{"formula": "SnSSe", "sg": "P-3m1", "case": "-1.6% biaxial strain in the (0001) plane", "xc": "vdW-DF-cx", "strain-induced change in total energy [meV atom⁻¹]": 4.964, "average in-plane stress (tensile positive) [GPa]": -2.057}